Computed values

Formula, Space group, Theory, Remark, top zone-centre optical mode [cm⁻¹]
NbB₄, Immm, PET-OMat-S (machine-learned potential), without LO-TO splitting, 779